{"compound": "Al3GaO4", "space_group": "P1", "system": "+2.4% uniaxial strain along [001]", "method": "r2SCAN", "longest distance from Ga to its first shell of neighbours [Å]": 1.948, "mean transverse strain [%]": -0.770}
{"compound": "Zr4Mo4Al3Ga", "space_group": "Amm2", "system": "-1.2% biaxial strain in the (001) plane", "method": "r2SCAN", "longest distance from Ga to its first shell of neighbours [Å]": 2.870, "strain normal to the (001) plane [%]": 0.825}